First-principles data

a-InGaZnO4 at a low density of 5.24 g/cm³, O atom (bonded to 1 In, 1 Ga and 1 Zn; 3.02 Å from the defect) at interstitial H (charge +1; as a hydroxyl; nearest metals In at 2.6 Å, In at 2.7 Å, Ga at 3.0 Å, Ga at 3.1 Å and Zn at 3.1 Å) by HSE06 on r2SCAN geometries (remark: such values missed their lab check; a learned potential made the glass) => ¹⁷O quadrupolar coupling constant C_Q 5.42 MHz
amorphous In-Ga-Zn-O (In:Ga:Zn = 1:2:1), O atom (bonded to 3 Ga at 1.85 to 1.90 Å) (the lower in coupling of 2 such), no defects, quench #4 by r²SCAN (remark: such values missed their lab check; a learned potential made the glass) => ¹⁷O quadrupolar coupling constant C_Q 5.23 MHz, EFG asymmetry parameter η 0.15
amorphous In-Ga-Zn-O (In:Ga:Zn = 2:3:1), O atom (bonded to 2 Ga and 1 Zn; 3.23 Å from the defect) at interstitial H (charge -1; as a hydroxyl; nearest metals Ga at 2.3 Å, Ga at 2.4 Å, Ga at 2.5 Å, In at 2.5 Å and In at 2.8 Å) by r²SCAN (remark: such values missed their lab check; a learned potential made the glass; it may ionize in a larger cell; metals trap two of the electrons, and in HSE06 such forms are almost never as stable as charge +1) => ¹⁷O quadrupolar coupling constant C_Q 5.43 MHz, EFG asymmetry parameter η 0.40
amorphous In-Ga-Zn-O (In:Ga:Zn = 4:1:1), O atom (bonded to 4 In; to 3 In without the defect; 2.42 Å from the defect) at interstitial H (charge -1; as H on metal; nearest metals In at 1.8 Å, In at 2.0 Å, In at 2.4 Å, In at 3.2 Å and In at 3.6 Å) by HSE06 on r2SCAN geometries (remark: such values missed their lab check; a learned potential made the glass; the structure isn't a minimum in HSE06; usually not the lowest form at this charge; includes a lasting rearrangement of the glass) => ¹⁷O quadrupolar coupling constant C_Q 2.98 MHz
amorphous In-Ga-Zn-O (In:Ga:Zn = 1:3:2), O atom (bonded to 2 In, 1 Ga and 1 Zn at 1.94 to 2.25 Å), no defects, quench #1 by LAK on r2SCAN geometries (remark: such values missed their lab check; a learned potential made the glass) => ¹⁷O quadrupolar coupling constant C_Q 2.26 MHz
amorphous In-Ga-Zn oxide (In:Ga:Zn = 10:1:1), O atom (bonded to 2 In and 1 Ga; 3.13 Å from the defect) at an O vacancy holding two H (charge +2; as one H on metal and a hydroxyl; the missing O was bonded to 3 In; nearest metals In at 1.8 Å, In at 2.3 Å, In at 2.3 Å, In at 3.2 Å and In at 3.6 Å) by r²SCAN (remark: such values missed their lab check; a learned potential made the glass) => ¹⁷O quadrupolar coupling constant C_Q 4.59 MHz, EFG asymmetry parameter η 0.69
amorphous oxide of In and Zn in the atomic ratio 1:1, O atom (bonded to 2 In and 2 Zn; 2.74 Å from the defect) at an O vacancy holding one H (charge +1; as H on metal; the missing O was bonded to 1 In and 3 Zn; nearest metals Zn at 1.9 Å, Zn at 2.0 Å, Zn at 2.2 Å, In at 2.4 Å and Zn at 3.0 Å) by LAK on r2SCAN geometries (remark: such values missed their lab check; a learned potential made the glass; the sign means little, as η is near 1) => ¹⁷O quadrupolar coupling constant C_Q 2.42 MHz
amorphous oxide of Ga and Zn in the atomic ratio 1:1, O atom (bonded to 1 Ga and 3 Zn; to 1 Ga and 2 Zn without the defect; 3.81 Å from the defect) at an O vacancy holding one H (charge -1; as H on metal; the missing O was bonded to 2 Ga and 2 Zn; nearest metals Ga at 1.3 Å, Zn at 1.8 Å, Zn at 2.1 Å, Zn at 3.2 Å and Zn at 3.4 Å) by HSE06 on r2SCAN geometries (remark: such values missed their lab check; a learned potential made the glass; metals trap two of the electrons, and in HSE06 such forms are almost never as stable as charge +1) => ¹⁷O quadrupolar coupling constant C_Q 2.23 MHz